When Cs2GeF4Br2 [I4/mmm] is calculated with PBEsol, the electron effective mass m* is 0.67 m0.
We ran SCAN+rVV10 on Ba2RuRhGe2 [P-4m2] (uniaxial [100] strain of -1%) and found that its near-Fermi-level density of states (DOS, window half-width ≈ 0.2 eV) is 0.565 states/eV per atom, its strain-induced change in total energy is 0.893 meV per atom and its longitudinal stress in uniaxial tension (+) or compression (−) is -1.153 GPa.
When NbZr2CN2 [I4mm] is calculated with PET-OMAD-S (machine-learned potential), the lowest optical phonon frequency at Γ (imaginary shown as negative) is 154.7 cm-1.
We ran HSE06 on ScZr2N [Cmmm] and found that its lowest optical phonon frequency at Γ (imaginary shown as negative) is 153.1 cm-1.